Compound & Symmetry & Functional & Remark & Energy of mixing from SnGe3Se3Te and SnGe3S3Te in the Pm structure [meV/atom] \\
\hline
SnGe3Se2STe & Pm & DFT (LDA) & doubtful: it includes the strain energy of another functional's geometry & 3.678 \\